Computed values

LDA gives the Ti_In defect in L12 Ag3In (1 in 8) a density of states within about 0.4 eV of the Fermi level of 0.366 states/eV per atom. HISS gives a (100) thin film of Ni3Ge (about 9 Å thick, with Cu for the outermost Ni) a calculated band gap of 0.00 eV. GGA-PBEsol predicts that the Te_Al defect in MgAl2O4 [I4_1/amd] (1 in 8) (remark: doubtful) has a calculated widest gap near the Fermi level of 1.393 eV. r²SCAN predicts that Ta3Au2 [I4/mmm] has a density of states within about 0.2 eV of the Fermi level of 0.573 states/eV per atom. r²SCAN predicts that the neutral Fe_Al defect (site 2 of 2) in TiMnFe2Ir2Al2 [P-4m2] (32-atom cell, from the pure elements) (remark: doubtful) has a formation energy of 1.00 eV. TM predicts that Sc2AuGa3 [P3m1] has a density of states within about 0.4 eV of the Fermi level of 0.318 states/eV per atom. PET-OMat-S (machine-learned potential) gives a Ni3Sn(100) slab [I4/mmm] (5.6 Å film) a surface energy of 1.65 J/m². GGA-PBEsol gives MnRe3Au4Ga8 [Fmm2] a density of states within about 0.4 eV of the Fermi level of 0.517 states/eV per atom, a spin polarisation near the Fermi level of -12.95 %, a largest spin moment on one atom of 3.094 μB and an energy of mixing from MnAuGa2 and ReAuGa2 in the Pmma structure of -4.342 meV/atom. GGA-PBEsol gives Rb3LuF6 [C2/m] a formation energy of -3.29 eV per atom. GGA-PBEsol predicts that the C_B defect in Sc2NbB6 [P6/mmm] (5.56% C) has a density of states within about 0.4 eV of the Fermi level of 0.148 states/eV per atom. GGA-PBEsol predicts that a Fe2Pt2Ni3(001) slab [I4/mmm] (12.4 Å film) has a surface energy of 2.87 J/m². r²SCAN predicts that the neutral V_Ga defect (site 3 of 4) in Ga4Al2BP7 [R3m] (56-atom cell, from the pure elements) (remark: doubtful) has a formation energy of 4.44 eV. HSE gives Y3Zn2Al3 [Cmcm] a density of states within about 0.4 eV of the Fermi level of 0.537 states/eV per atom. r²SCAN gives the neutral Pd_Y defect (site 1 of 2) in Y3Pd12In [P4/mmm] (32-atom cell) a mean outward shift of the defect site's first shell of neighbours of -0.050 Å and a largest shift of a host atom of 0.076 Å. SCAN+rVV10 predicts that the neutral Li_i defect in ordered Mg0.2Cd0.4Zn0.4O [I-4m2] (50-atom cell, from the pure elements) (remark: doubtful: it includes the strain energy of another functional's geometry) has a formation energy of -1.44 eV. GGA-PBEsol predicts that CaNi2Ga2 [P4/nmm] has an elastic constant C33 of 119.6 GPa, an elastic constant C44 of 31.60 GPa, a Poisson's ratio (Hill average) of 0.390, a longitudinal speed of sound in a polycrystal of 4.596 km/s, a transverse speed of sound in a polycrystal of 1.952 km/s and an elastic Debye temperature of 259.8 K. In experiments on undoped TlSbSe2 (monoclinic, P21), the band gap is 0.82 eV (single crystal). r²SCAN gives the neutral Sb_Tl defect (site 1 of 2) in TlSbSe2 [P1] (32-atom cell) a calculated widest gap near the Fermi level of 0.318 eV and a calculated gap between filled and empty levels of 0.000 eV. rev-vdW-DF2 predicts that MnPt4Fe5 [P4/m] has a density of states within about 0.4 eV of the Fermi level of 0.986 states/eV per atom, a spin polarisation near the Fermi level of -27.58 % and a largest spin moment on one atom of 3.261 μB. AM05 gives LaAu2In [P6_3/mmc] a density of states within about 0.2 eV of the Fermi level of 0.625 states/eV per atom. r²SCAN predicts that the K_Ba defect in cubic BaMoO3 (12.5% K) (remark: doubtful) has a density of states within about 0.4 eV of the Fermi level of 0.364 states/eV per atom. HSE gives ordered In0.5Ga0.5P0.75As0.25 [Cm] a volume of 23.7 Å³ per atom. r2SCAN+D3(BJ) gives Si substituting for B in Be2H4BNO3F2 [R3] (1 in 4) a net spin moment of the cell of 1 μB and a largest spin moment on one atom of 0.132 μB. r²SCAN predicts that Na2MnH6 [Fm-3m] has a hole mass (harmonic mean over directions) of 1.101 m_e, a shear modulus (Hill average) of 15.50 GPa, a Young's modulus (Hill average) of 38.11 GPa, an elastic constant C11 of 42.84 GPa, an elastic constant C12 of 13.74 GPa and an elastic constant C44 of 16.17 GPa. LDA gives the neutral P_Ga defect (site 3 of 3) in Ga3Al2N4P [Cm] (30-atom cell, from the pure elements) (remark: doubtful: it includes the strain energy of another functional's geometry) a formation energy of 2.47 eV. r2SCAN+rVV10 predicts that Ti2MnSe6 [C2/m] has a formation energy of -1.09 eV per atom. HSE12s gives an ordered Mg0.2Cd0.4Hg0.4Te(100) slab [Imm2] (9.2 Å film) a calculated band gap of 1.87 eV. r2SCAN+SOC gives the (010) surface of HfZr3N2 [Amm2] (3.8 Å film) a work function of 3.50 eV. GGA-PBEsol gives Mg3SnSTe3 [Cm] a volume of 25.0 Å³ per atom. HSE gives Ti6Rh7Al16 [Fm-3m] a density of states within about 0.4 eV of the Fermi level of 0.418 states/eV per atom. r²SCAN predicts that HfVW2O10 [Cm] has a density of states within about 0.4 eV of the Fermi level of 0.124 states/eV per atom, a spin polarisation near the Fermi level of 76.08 % and a largest spin moment on one atom of 0.730 μB. r²SCAN predicts that the neutral O_i defect in Fr2Se3 [Cc] (30-atom cell, Se-rich) has a formation energy of -1.21 eV. GGA-PBEsol predicts that BaCu2Si [Pmmn] has a formation energy of -0.28 eV per atom.